Crystal & Symmetry & System & Method & Remark & Result \\
\hline
Al$_5$N$_2$P$_2$Sb & #119 & - & PET-OMat-S (machine-learned potential) & - & atomic volume 17.3 Å³/atom \\
BaLaFeNbO$_6$ & #82 & - & PBEsol+DMFT & - & maximum PM-phase persistent d-shell moment 3.807 Bohr magnetons; instantaneous d-shell moment (maximum over sites) 3.837 Bohr magnetons \\
La$_5$Ag$_2$Sn & #140 & - & PET-OMat-S (machine-learned potential) & - & C44 17.82 GPa; Voigt-Reuss-Hill Poisson ratio ν$_{VRH}$ 0.359; longitudinal acoustic velocity (polycrystalline average) 2.893 km s⁻¹; transverse elastic wave velocity in the polycrystal 1.356 km s⁻¹; Θ$_D$ (elastic) 144.1 K \\
Ca$_2$TaO$_3$ & #71 & at 16 GPa & r2SCAN & - & longest Ca–X distance (X = first-shell neighbor) 2.296 angstrom; volumetric change -7.800 % \\
HgZn2Te3 & Imm2 & - & PBEsol & - & transverse elastic wave velocity in the polycrystal 1.749 km s⁻¹; Θ$_D$ (elastic) 187.6 K \\
chalcopyrite MgSiP$_2$ & #122 & +1% axial strain along [100] at fixed cross-section & HSE06 & - & ⟨d$_{NN}$⟩ 2.327 angstrom; min. P–1NN distance 2.252 angstrom; longest P–X distance (X = first-shell neighbor) 2.254 angstrom \\
CO$_2$ & #136 & at 4 GPa & GLLB-SC & - & computed band gap 10.34 eV \\
V$_4$TiC$_5$ & #166 & at 3 GPa & GFN1-xTB (tight binding) & - & atomic volume 8.7 Å³/atom \\
Cs$_4$Au$_2$PAs & #38 & - & PBEsol & doubtful & low-frequency dielectric constant 15.0 \\
Ti$_8$Ge & #139 & - & PBEsol & - & E$_{form}$ -0.19 eV atom⁻¹ \\
Co10NiPtAl4 & Imm2 & -4.5% uniaxial strain along [100] & SevenNet-0 (machine-learned potential) & - & atomic volume 11.4 Å³/atom \\
WPd$_8$ & #139 & in the WRu$_8$ lattice & PBEsol & - & B$_0$ 311 GPa \\
Hf$_3$TiBi$_2$As$_2$ & #164 & P$\bar{3}$m1 atomic arrangement with 0% mixed pairs & vdW-DF-cx & doubtful: it includes the strain energy of another functional's geometry & total energy with respect to the P3m1-ordered phase 3.222 meV per atom \\
InGa$_2$BAs$_4$ & #115 & - & LAK & - & computed band gap 0.80 eV \\
ordered Rb1.5K0.5ZnPb & Pm & - & PET-OMAD-S (machine-learned potential) & - & shear modulus (VRH average) 6.48 GPa; aggregate Young's modulus Y (VRH) 16.31 GPa; Voigt-Reuss-Hill Poisson ratio ν$_{VRH}$ 0.259; longitudinal acoustic velocity (polycrystalline average) 2.106 km s⁻¹; transverse elastic wave velocity in the polycrystal 1.202 km s⁻¹; Θ$_D$ (elastic) 117.3 K \\
MgZnSn$_2$O$_6$ & #146 & - & MACE-MPA-0 (machine-learned potential) & - & B$_0$ 167 GPa \\